formula, space group, case, method, calculated band gap Eg [eV]
tetragonal TiNiSi4 (1 0 1) surface, P4/mmm, 9.5 Å film, DFT (PBEsol), 0.00
Ba2ZnCdO2Se2, Pm, -, DFT (PBE), 0.50